Simulation summary

* C1 N2 Zn1 in #131: DD-r2SCANH with spin-orbit coupling bandgap difference (lowest direct − fundamental, DD-r2SCANH) 0.60 eV
* As1 Ga1 Se1 Si1 in #12: DD-r2SCANH with spin-orbit coupling bandgap difference (lowest direct − fundamental, DD-r2SCANH) 0.00 eV
* As2 F16 Mg1 Xe2 in #55: DD-r2SCANH with spin-orbit coupling bandgap difference (lowest direct − fundamental, DD-r2SCANH) 0.00 eV